First-principles data

Formula; Space group; Theory; Number of electrons in occupied 3d states per Sc atom; Occupied Sc 3d band center relative to the Fermi level [eV]; Number of electrons in occupied 3d states per Ni atom; Occupied Ni 3d band center relative to the Fermi level [eV]; Number of electrons in occupied 3p states per P atom; Occupied P 3p band center relative to the Fermi level [eV]
Ni₇ScCa₂P₃; #119; DFT (r2SCAN); 2.0; -2.54; 8.9; -2.00; 4.2; -4.25